Simulation summary

1. Cd$_{2}$B$_{2}$O$_{5}$ (cadmium pyroborate) (P$\bar{1}$), cadmium-site lithium (LiCd), crystallographic site 2i, (x, y, z) = (0.23, 0.35, 0.09): r2SCAN with HSE06 band edges (remark: further charges may be stable) (0/-) acceptor level above the valence band 1.41 eV, (0/-) acceptor level below the conduction band 2.95 eV
2. Gd$_{5}$In$_{3}$O (I4/mcm), (101)-oriented surface, outermost layer In, subsurface 3 Gd: r2SCAN work function φ 3.6 eV
3. ordered Hg$_{0.25}$Cd$_{0.75}$Te (P$\bar{4}$m2): r2SCAN+rVV10 formation enthalpy -0.4 eV per atom
4. CrTeSe (C2/m): r2SCAN+rVV10 tellurium site moment -0.20 μB, selenium site moment -0.17 μB
5. InGaZnO$_{4}$ (IGZO) (P2/m), vacancy–nitrogen complex (VZn–NO), ordered alloy phase: r2SCAN (remark: N_O–v_Zn can rearrange into a lower defect) E$_{bind}$ ($\mathrm{N_{O}}^{0}$ + $\mathrm{v_{Zn}}^{2-}$ -> ($\mathrm{N_{O}}$-$\mathrm{v_{Zn}}$)$^{2-}$, positive means attraction) 0.10 eV
6. Mg0.25Pd0.75F2 (P42/mnm), random alloy: r2SCAN alloy mixing energy E$_{mix}$ 19.2 meV per atom, interaction parameter Ω 0.308 eV per shared site, volumetric mass density 5.17 g/cm3, relative volume of mixing ΔV$_{mix}$/V$_{Vegard}$ 0.5 %
7. ordered Mg$_{0.75}$Cd$_{0.25}$Br$_{2}$ (R$\bar{3}$m): HSE06 calculated monolayer bandgap E$_{g}$ 4.87 eV
8. Ba$_{2}$HfSe$_{2}$S$_{2}$ (I4/mmm), sulfur-on-selenium antisite defect (SSe), at the defect's most favorable μ limit: r2SCAN+rVV10 with HSE06 band edges (remark: further charges may be stable) formation energy in the 0 charge state with the Fermi level at the valence band maximum -0.06 eV, formation energy in the -1 charge state with the Fermi level at the valence band maximum 1.97 eV
9. BaMnSbF (P4/nmm), (101)-oriented surface, outermost layer Sb, subsurface MnF: r2SCAN+rVV10 E$_{surf}$ 0.8 J/m2
10. ordered CuIn$_{0.5}$Al$_{0.5}$Se$_{2}$ (I$\bar{4}$), copper-site nickel (NiCu), crystallographic site 2a located at 0, 0, 0: r2SCAN with HSE06 band edges (+/0) donor level above the valence band 0.79 eV, (+/0) donor level below the conduction band 0.68 eV
11. Nd2Te3 (Pnma), (100) surface, ending in Te over Nd and Te, from the bulk band edges: HSE06 (remark: 4f levels left out) electron affinity 4.8 eV
12. Ca6SnO8 (Fm-3m), Li on Ca's site: r2SCAN with HSE06 band edges ZPL position for electron capture by a center of charge 0 3.81 eV, relaxation energy for electron capture in charge state 0 0.91 eV, average phonon energy ⟨ħω⟩ for electron trapping at a defect of charge 0 53 meV, lower bound on the Huang–Rhys factor S for electron capture in charge state 0 17.2, classical barrier for nonradiative electron capture in the 0 charge state 2.31 eV, emission peak energy for radiative electron capture in charge state 0 2.90 eV
13. Ag$_{3}$HfF$_{7}$ (Cm), (010)-oriented surface, outermost layer AgF, subsurface F: r2SCAN F surface-atom displacement along the outward normal, referenced to the slab center -0.07 Å, Ag surface-atom displacement along the outward normal, referenced to the slab center -0.30 Å
14. Zr3Ge (P42/n), (110) surface, ending in 2 Zr over ZrGe: r2SCAN Zr surface-atom displacement along the outward normal, referenced to the slab center -0.27 Å
15. Ga$_{5}$As$_{3}$S$_{3}$ (Pmm2), sulfur-site nitrogen (NS), Wyck. 2h, x/a = 0.5, y/b = 0.34, z/c = 0.27, allowed chemical potentials that minimize the defect's E$_{f}$: r2SCAN with HSE06 band edges (remark: further charges may be stable) energy of defect formation with the Fermi level at the gap centre 1.84 eV
16. ε-Cu3Sn (Pmmn), (010) surface, ending in CuSn over 2 Cu and, on the other side, ending in 2 Cu over CuSn: r2SCAN average surface energy 1.15 J/m2, half the trace of the mean surface stress tensor (tensile positive) 0.7 N/m
17. monoclinic zirconia, vacancy–titanium complex (VZr–TiZr): r2SCAN (remark: the host may rearrange around Ti_Zr–v_Zr(0); Ti_Zr–v_Zr can rearrange into a lower defect; the host may rearrange around v_Zr(0); v_Zr can rearrange into a lower defect) E$_{bind}$ ($\mathrm{Ti_{Zr}}^{0}$ + $\mathrm{v_{Zr}}^{0}$ -> ($\mathrm{Ti_{Zr}}$-$\mathrm{v_{Zr}}$)$^{0}$, positive means attraction) 0.43 eV
18. ordered Mg$_{0.5}$Hg$_{0.25}$Cd$_{0.25}$S (I$\bar{4}$2m), mercury-site lithium (LiHg), at the defect's most favorable μ limit: r2SCAN with HSE06 band edges formation energy in the +1 charge state with the Fermi level at the valence band maximum 0.81 eV, formation energy in the 0 charge state with the Fermi level at the valence band maximum 1.09 eV, formation energy in the -1 charge state with the Fermi level at the valence band maximum 1.68 eV
19. Zr3GaO (Cmcm), (100) surface, ending in Zr3GaO over Zr3GaO: r2SCAN direction-averaged surface stress (tensile positive) 1.4 N/m
20. Bi$_{4}$Ru$_{2}$O$_{11}$ (P$\bar{1}$), (001)-oriented surface, outermost layer half a layer of O, subsurface O: r2SCAN O surface-atom displacement along the outward normal, referenced to the slab center -0.05 Å
21. chalcostibite-type copper antimony diselenide, copper interstitial ($\mathrm{Cu_{i}}$): r2SCAN+rVV10 with HSE06 band edges (remark: further charges may be stable) (+/-) transition level above the valence band 1.12 eV, (+/-) transition level below the conduction band 0.09 eV
22. ordered Sr$_{0.5}$Ca$_{0.5}$CO$_{3}$ (Pmc2$_{1}$), strontium-site lithium (LiSr), at the defect's most favorable μ limit: r2SCAN with HSE06 band edges (remark: further charges may be stable) energy of defect formation with the Fermi level at the gap centre -0.04 eV
23. BaRhIn3 (Cmmm), (110) surface, ending in In over In and Ba: r2SCAN work function φ 4.2 eV
24. cesium bismuth bromide perovskite, (10$\bar{1}$0)-oriented surface, outermost layer half a layer of CsBr, subsurface 2 Br: r2SCAN+rVV10 E$_{surf}$ 0.2 J/m2
25. ordered CuAlTe$_{0.5}$S$_{1.5}$ (C2), electron self-trapping: r2SCAN (remark: no self-trapped carrier was found) polaron self-trapping energy 0.00 eV
26. Pd$_{4}$Se (P$\bar{4}$2$_{1}$c), (100)-oriented surface, outermost layer half a layer of Se, subsurface Pd: r2SCAN work function φ 5.0 eV
27. CsErZnSe$_{3}$ (Cmcm), cesium-on-erbium antisite defect (CsEr): HSE06 (remark: further charges may be stable; 4f levels left out) (0/2-) transition level above the valence band 1.00 eV, (0/2-) transition level below the conduction band 2.05 eV
28. C$_{14}$H$_{20}$CuN$_{4}$O$_{12}$Zn (P$\bar{1}$), (10$\bar{2}$)-oriented surface, outermost layer half a layer of H$_{4}$O$_{2}$, subsurface HO: r2SCAN+rVV10 E$_{surf}$ 0.2 J/m2
29. ordered Mg$_{0.2}$Cd$_{0.8}$S (R3m), neutral missing magnesium atom (VMg), μ_Mg at the Mg-rich limit: r2SCAN+rVV10 energy of formation 6.2 eV
30. Sr$_{2}$CaTeO$_{6}$ (P2$_{1}$/c): r2SCAN formation enthalpy -2.6 eV per atom
31. BaSF (C2/m), (110)-oriented surface, outermost layer Ba, subsurface F: r2SCAN E$_{surf}$ 0.5 J/m2
32. YAuS2 (R-3m), Y vacancy, in the growth that favours it most: r2SCAN+rVV10 with HSE06 band edges (remark: further charges may be stable) formation energy in the -3 charge state with the Fermi level at the valence band maximum 6.32 eV